formation of Ru(SiH₂Cl)Cl₃(CO)₂ from RuCl₂(CO)₂ and SiH₂Cl₂ by gas-phase oxidative addition by transition-state theory with Eckart tunneling on PW6B95-D3(BJ)//ωB97X-D3(BJ) (ωB97X-V for some structures) (remark: the same calculation in ωB97M-V missed its lab check on rates; a lower saddle may exist; needs a change of spin, so may be far slower; may be far slower at low pressure; a path in another spin may be far faster) → log10 of the triplet-channel high-pressure limiting rate coefficient in cm³ molecule⁻¹ s⁻¹ at 100 °C -34.8, log10 of the triplet-channel high-pressure limiting rate coefficient in cm³ molecule⁻¹ s⁻¹ at 200 °C -30.5, log10 of the triplet-channel high-pressure limiting rate coefficient in cm³ molecule⁻¹ s⁻¹ at 300 °C -27.6, log10 of the triplet-channel high-pressure limiting rate coefficient in cm³ molecule⁻¹ s⁻¹ at 400 °C -25.6